Q: What does PBEsol on rescaled r2SCAN geometries give for cleavage through a sheet of Ag on Rh sites in the (111) plane of Rh (space group Fm-3m) (4.0 Ag per nm² or 1 per 4 primitive cells of the plane, neutral cell, cut between atomic planes 2.19 Å apart) (remark: the same calculation in r2SCAN missed its lab check; may be of another magnetic state)?
A: The change in relaxed ideal work of fracture per Ag atom (energy at the new surface minus that in the bulk, negative if embrittling) is -1.03 eV and the relaxed (W_sep − W_sep,pure)/W_sep,pure is -13.5 %.

Task: estimate the PBEsol on rescaled r2SCAN geometries result for (111) cleavage with Ag replacing Cu atoms at the fracture plane in Cu (space group Fm-3m) (Ag areal density 18.09 nm⁻², i.e. 1 per 2D primitive cell, uncharged cell, interlayer spacing 2.06 Å at the cut) (remark: the same calculation in r2SCAN missed its lab check).
Answer: change in relaxed ideal work of fracture per Ag atom (energy at the new surface minus that in the bulk, negative if embrittling) -0.34 eV and relaxed (W_sep − W_sep,pure)/W_sep,pure -29.9 %